DFT results

formula & case & functional & remark & result \\
\hline
indium zinc oxide (amorphous, 1 In per 5 Zn) & O atom (bonded to 1 In and 3 Zn; 3.00 Å from the defect) at interstitial H (charge -1; as H on metal; nearest metals In at 1.8 Å, Zn at 1.8 Å, Zn at 2.8 Å, Zn at 2.9 Å and Zn at 3.0 Å) & HSE06 on r²SCAN geometries & such values missed their lab check; a learned potential made the glass; usually not the lowest form at this charge & ¹⁷O QCC (C_Q) 2.13 MHz \\
amorphous In-Ga-Zn-O (In:Ga:Zn = 2:1:3) & O atom (bonded to 1 In and 2 Zn; 2.78 Å from the defect) at an O vacancy (charge +2; the missing O was bonded to 2 Ga and 2 Zn; nearest metals Ga at 2.1 Å, Zn at 2.2 Å, Zn at 2.4 Å, Ga at 2.4 Å and Zn at 3.2 Å) & HSE06 on r²SCAN geometries & such values missed their lab check; a learned potential made the glass & ¹⁷O QCC (C_Q) 5.11 MHz \\
gallium zinc oxide (amorphous, 1 Ga per 1 Zn) & O atom (bonded to 2 Ga and 2 Zn; 2.71 Å from the defect) at an O vacancy holding one H (charge -1; as H on metal; the missing O was bonded to 2 Ga and 1 Zn; nearest metals Zn at 1.7 Å, Ga at 1.7 Å, Ga at 2.1 Å, Zn at 3.4 Å and Ga at 3.5 Å) & LAK on r²SCAN geometries & such values missed their lab check; a learned potential made the glass; metals trap two of the electrons & ¹⁷O QCC (C_Q) -2.40 MHz \\
indium gallium oxide (amorphous, 1 In per 2 Ga) & O atom (bonded to 1 In and 2 Ga at 1.83 to 2.12 Å), melt-quench model no. 6, without defects & HSE06 on r²SCAN geometries & such values missed their lab check; a learned potential made the glass & ¹⁷O QCC (C_Q) 5.03 MHz \\
gallium zinc oxide (amorphous, 5 Ga per 1 Zn) & O atom (bonded to 3 Ga at 1.81 to 1.99 Å), melt-quench model no. 8, without defects & HSE06 on r²SCAN geometries & such values missed their lab check; a learned potential made the glass & ¹⁷O QCC (C_Q) 4.59 MHz \\
indium gallium oxide (amorphous, 2 In per 1 Ga) & O atom (bonded to 3 In and 1 Ga; 2.55 Å from the defect) at interstitial H (charge +1; as a hydroxyl; nearest metals In at 2.5 Å, In at 2.5 Å, In at 2.8 Å, In at 3.0 Å and In at 3.1 Å) & HSE06 on r²SCAN geometries & such values missed their lab check; a learned potential made the glass & ¹⁷O QCC (C_Q) 3.40 MHz \\
indium zinc oxide (amorphous, 2 In per 1 Zn) & O atom (bonded to 3 In and 1 Zn; 3.17 Å from the defect) at an O vacancy holding two H (charge +2; as one H on metal and a hydroxyl; the missing O was bonded to 1 In and 2 Zn; nearest metals Zn at 1.7 Å, In at 2.1 Å, Zn at 2.5 Å, In at 3.4 Å and In at 3.5 Å) & HSE06 on r²SCAN geometries & such values missed their lab check; a learned potential made the glass & ¹⁷O QCC (C_Q) 2.96 MHz \\
gallium zinc oxide (amorphous, 2 Ga per 1 Zn) & O atom (bonded to 3 Ga; 3.11 Å from the defect) at an O vacancy holding one H (charge +1; as H on metal; the missing O was bonded to 2 Ga and 2 Zn; nearest metals Ga at 2.2 Å, Zn at 2.4 Å, Ga at 2.4 Å, Zn at 2.6 Å and Ga at 3.5 Å) & LAK on r²SCAN geometries & such values missed their lab check; a learned potential made the glass; the sign means little, as η is near 1 & ¹⁷O QCC (C_Q) 3.84 MHz \\
amorphous In-Ga-Zn-O (In:Ga:Zn = 4:1:1) & O atom (bonded to 3 In and 1 Ga; 3.29 Å from the defect) at interstitial H (charge +1; as a hydroxyl; nearest metals Ga at 2.6 Å, In at 2.6 Å, In at 2.8 Å, In at 3.0 Å and In at 3.3 Å) & HSE06 on r²SCAN geometries & such values missed their lab check; a learned potential made the glass; the structure isn't a minimum in HSE06; includes a lasting rearrangement of the glass & ¹⁷O QCC (C_Q) -2.56 MHz \\
indium gallium oxide (amorphous, 1 In per 5 Ga) & O atom (bonded to 3 Ga; 2.58 Å from the defect) at interstitial H (charge -1; as H on metal; nearest metals Ga at 1.6 Å, Ga at 1.7 Å, Ga at 2.7 Å, Ga at 3.1 Å and Ga at 3.1 Å) & LAK on r²SCAN geometries & such values missed their lab check; a learned potential made the glass; usually not the lowest form at this charge & ¹⁷O QCC (C_Q) 4.03 MHz \\
amorphous In-Ga-Zn-O (In:Ga:Zn = 1:3:6) & O atom (bonded to 2 Ga and 1 Zn; 2.96 Å from the defect) at an O vacancy with one H 3.7 Å away (charge -1; as H on metal; the missing O was bonded to 1 Ga and 3 Zn; the metals nearest to the vacant site are Ga at 1.3 Å, Ga at 1.7 Å, Zn at 2.3 Å, Zn at 3.3 Å and Zn at 3.4 Å) & r2SCAN meta-GGA & such values missed their lab check; a learned potential made the glass; metals trap two of the electrons, and in HSE06 such forms are almost never as stable as charge +1; the sign means little, as η is near 1 & ¹⁷O QCC (C_Q) 3.23 MHz; EFG asymmetry parameter η 0.93 \\
indium gallium oxide (amorphous, 1 In per 1 Ga) & O atom (bonded to 1 In and 2 Ga; 2.51 Å from the defect) at an O vacancy (charge +2; the missing O was bonded to 3 Ga; nearest metals Ga at 2.0 Å, Ga at 2.2 Å, Ga at 2.3 Å, Ga at 3.2 Å and In at 3.5 Å) & HSE06 on r²SCAN geometries & such values missed their lab check; a learned potential made the glass & ¹⁷O QCC (C_Q) 6.30 MHz \\
amorphous In-Ga-Zn-O (In:Ga:Zn = 1:4:1) & O atom (bonded to 1 In, 2 Ga and 1 Zn; 2.39 Å from the defect) at an O vacancy holding two H (charge +2; as one H on metal and a hydroxyl; the missing O was bonded to 1 In, 1 Ga and 1 Zn; nearest metals Ga at 2.1 Å, Zn at 2.2 Å, In at 2.7 Å, Ga at 2.8 Å and Zn at 3.1 Å) & LAK on r²SCAN geometries & such values missed their lab check; a learned potential made the glass & ¹⁷O QCC (C_Q) 1.49 MHz \\
amorphous In-Zn oxide (In:Zn = 5:1) & O atom (bonded to 2 In and 2 Zn; 3.72 Å from the defect) at interstitial H (charge +1; as a hydroxyl; nearest metals Zn at 2.3 Å, Zn at 2.3 Å, In at 2.5 Å, In at 2.6 Å and In at 2.7 Å) & LAK on r²SCAN geometries & such values missed their lab check; a learned potential made the glass & ¹⁷O QCC (C_Q) 1.48 MHz \\
indium zinc oxide (amorphous, 1 In per 2 Zn) & O atom (neighbours Zn at 1.93 Å (which has 3 O), Zn at 2.01 Å (4 O), In at 2.18 Å (6 O), In at 2.20 Å (5 O); 2.59 Å from the defect) at an O vacancy (charge +2; the missing O was bonded to 3 In and 1 Zn; nearest metals In at 2.2 Å, Zn at 2.2 Å, In at 2.5 Å, In at 2.5 Å and Zn at 3.2 Å) & HSE06 on r²SCAN geometries & such values missed their lab check; a learned potential made the glass; includes a lasting rearrangement of the glass & ¹⁷O QCC (C_Q) 3.48 MHz; EFG asymmetry parameter η 0.52 \\
amorphous In-Ga-Zn oxide (In:Ga:Zn = 2:3:1) & O atom (neighbours Ga at 1.87 Å (which has 6 O), In at 2.08 Å (6 O), In at 2.12 Å (5 O); 3.84 Å from the defect) at an O vacancy (charge +2; the missing O was bonded to 2 In and 2 Zn; nearest metals In at 1.8 Å, Zn at 2.0 Å, Zn at 2.3 Å, In at 3.0 Å and Ga at 3.3 Å) & LAK on r²SCAN geometries & such values missed their lab check; a learned potential made the glass & ¹⁷O QCC (C_Q) 4.21 MHz; EFG asymmetry parameter η 0.81 \\
amorphous In-Ga-Zn-O (In:Ga:Zn = 3:2:1) & O atom (bonded to 1 In, 1 Ga and 1 Zn; 3.00 Å from the defect) at interstitial H (charge -1; as a hydroxyl; nearest metals Ga at 2.5 Å, Ga at 2.6 Å, Ga at 2.6 Å, In at 2.8 Å and In at 2.8 Å) & HSE06 on r²SCAN geometries & such values missed their lab check; a learned potential made the glass; it may ionize in a larger cell; metals trap two of the electrons, and in HSE06 such forms are almost never as stable as charge +1; includes a lasting rearrangement of the glass & ¹⁷O QCC (C_Q) 6.68 MHz \\
indium gallium oxide (amorphous, 3 In per 1 Ga) & O atom (bonded to 3 In and 1 Ga at 1.93 to 2.27 Å), melt-quench model no. 8, without defects & HSE06 on r²SCAN geometries & such values missed their lab check; a learned potential made the glass & ¹⁷O QCC (C_Q) 1.56 MHz \\
amorphous In-Ga-Zn oxide (In:Ga:Zn = 3:1:1) & O atom (bonded to 2 Ga and 1 Zn; 3.56 Å from the defect) at interstitial H (charge -1; as H on metal; nearest metals In at 1.8 Å, In at 1.9 Å, In at 3.1 Å, In at 3.3 Å and Ga at 3.4 Å) & HSE06 on r²SCAN geometries & such values missed their lab check; a learned potential made the glass; usually not the lowest form at this charge & ¹⁷O QCC (C_Q) 6.31 MHz \\
gallium zinc oxide (amorphous, 1 Ga per 5 Zn) & O atom (bonded to 1 Ga and 2 Zn; 2.73 Å from the defect) at an O vacancy (charge 0; the missing O was bonded to 4 Zn; nearest metals Zn at 1.5 Å, Zn at 1.5 Å, Zn at 1.9 Å, Zn at 2.4 Å and Zn at 3.4 Å) & HSE06 on r²SCAN geometries & such values missed their lab check; a learned potential made the glass & ¹⁷O QCC (C_Q) 3.77 MHz \\
amorphous In-Ga-Zn oxide (In:Ga:Zn = 1:2:1) & O atom (bonded to 1 In and 2 Ga at 1.85 to 2.19 Å), defect-free, quenched sample 5 & r2SCAN meta-GGA & such values missed their lab check; a learned potential made the glass & ¹⁷O QCC (C_Q) -3.67 MHz; EFG asymmetry parameter η 0.25 \\
low-density amorphous structure of InGaZnO₄ at 5.53 grams per cubic centimetre & O atom (neighbours Ga at 1.78 Å (which has 4 O), Ga at 1.79 Å (4 O); 2.94 Å from the defect) at interstitial H (charge -1; as H on metal; nearest metals Ga at 1.5 Å, Ga at 2.7 Å, Ga at 2.8 Å, Ga at 3.2 Å and Zn at 3.3 Å) & r2SCAN meta-GGA & such values missed their lab check; a learned potential made the glass; usually not the lowest form at this charge; includes a lasting rearrangement of the glass & ¹⁷O QCC (C_Q) -6.37 MHz; EFG asymmetry parameter η 0.43 \\
amorphous In-Ga-Zn-O (In:Ga:Zn = 2:1:2) & O atom (bonded to 3 In and 1 Zn; 3.29 Å from the defect) at interstitial H (charge -1; as a hydroxyl; nearest metals Zn at 2.4 Å, In at 2.5 Å, Zn at 2.7 Å, In at 2.9 Å and In at 3.0 Å) & HSE06 on r²SCAN geometries & such values missed their lab check; a learned potential made the glass; it may ionize in a larger cell; metals trap two of the electrons, and in HSE06 such forms are almost never as stable as charge +1 & ¹⁷O QCC (C_Q) 2.39 MHz \\
glassy Ga₂O₃ & O atom (bonded to 3 Ga; 3.99 Å from the defect) at interstitial H (charge -1; as H on metal; nearest metals Ga at 1.5 Å, Ga at 2.5 Å, Ga at 2.8 Å, Ga at 3.2 Å and Ga at 3.4 Å) & HSE06 on r²SCAN geometries & such values missed their lab check; a learned potential made the glass; usually not the lowest form at this charge & ¹⁷O QCC (C_Q) 6.04 MHz \\